First-principles data

CdCN2 (R-3m); HSE06; computed smallest direct gap 3.675 eV
magnesium oxide (MgO), +1.5% strain applied along the [111] axis; optPBE-vdW; computed smallest direct gap 4.581 eV; vs lab value: unstrained MgO (magnesia, Fm-3m): band gap = 7.8 eV
RuNbAs (F4̄3m); PBEsol; computed smallest direct gap 1.518 eV
Sn₃Ca₂O₈ (C2/m), -1% strain applied along the [010] axis; PBEsol; computed smallest direct gap 2.928 eV